First-principles data

With r2SCAN+D3(BJ), we obtain for BaAlGaSe4 (space group Ama2) a heat of formation of -1.4 eV per atom.

Calculations on Al3In3As2Sb4 (space group Cm) with DFT-LDA (remark: doubtful: it includes the strain energy of another functional's geometry) yield a heat of formation of -0.2 eV per atom.

Calculations on Ba2ZnAsBi (space group P2_1/m) with GGA-PBEsol yield a heat of formation of -0.8 eV per atom.

Experiment gives ZnN6 (phase not stated) a formation enthalpy of 52 kcal/mol (298.15 K). With GGA-PBEsol, we obtain for ZnN6 (space group C2) a heat of formation of 0.3 eV per atom.

Calculations on Ti2HfN2 (space group Immm) with r2SCAN+D3(BJ)-ATM+SOC (remark: doubtful: it includes the strain energy of another functional's geometry) yield a heat of formation of -1.7 eV per atom.

Calculations on PtRh2Ir (space group P4/mmm) with DFT-LDA (remark: doubtful: it includes the strain energy of another functional's geometry) yield a heat of formation of 0.0 eV per atom.

With HSE06 hybrid DFT, we obtain for CrTaP (space group P-62m) (remark: doubtful: it includes the strain energy of another functional's geometry) a heat of formation of -0.5 eV per atom.

Calculations on SrCaZr2N4 (space group Imma) with GGA-PBEsol yield a heat of formation of -1.3 eV per atom.

Calculations on Sr4Al3Ga3 (space group Amm2) with PET-OMAD-S (machine-learned potential) yield a heat of formation of -0.3 eV per atom.

With SCAN, we obtain for strontium stannate (space group Imma) (remark: doubtful: it includes the strain energy of another functional's geometry) a heat of formation of -2.5 eV per atom.

With r2SCAN+D3(BJ), we obtain for WMoS3Te (space group Pm) a heat of formation of -0.8 eV per atom.

Calculations on LuPdAl (space group P-62m) with r2SCAN+rVV10 yield a heat of formation of -0.9 eV per atom.

With SevenNet-l3i5 (machine-learned potential), we obtain for CuPtSc (space group I4mm) a heat of formation of -0.8 eV per atom.

Calculations on Co2Fe3Mn2 (space group C2/m) with MACE-MPA-0 (machine-learned potential) yield a heat of formation of 0.0 eV per atom.

Calculations on MgTaIrZn (space group F-43m) with MACE-MPA-0 (machine-learned potential) yield a heat of formation of -0.3 eV per atom.

Calculations on Ga2YLaO6 (space group R32) with r2SCAN meta-GGA yield a heat of formation of -2.9 eV per atom.